## PbTiSe3 (Pm-3m)
TASK results
near-Fermi-level density of states (DOS, window half-width ≈ 0.2 eV): 0.283 states/eV per atom

## FeCoPd6 (P4/mmm), -1.5% biaxial strain in the (001) plane
HSE03 results
near-Fermi-level density of states (DOS, window half-width ≈ 0.2 eV): 0.494 states/eV per atom
degree of spin polarisation around EF: -54.72 %
highest spin moment of any atom: 3.782 μB